CuAgBr2 (P-4m2)
functional: AM05
remark: doubtful: the cell and its end members may not have kept one structure
energy of mixing ΔE_mix (reference states: AgBr and CuBr, both in space group F-43m): 6.734 meV/atom